| compound | space group | theory | electron effective mass m* [m₀] |
|---|---|---|---|
| ordered CsI0.25Br0.75 | Im-3m | AM05 | 0.32 |
| ordered AlAs0.5Sb0.5 | R3m | PBE+D3 | 0.08 |